Calculated properties

Formula, Method, Volume [Å³ per atom]
wurtzite TlAs, r2SCAN+rVV10, 30.2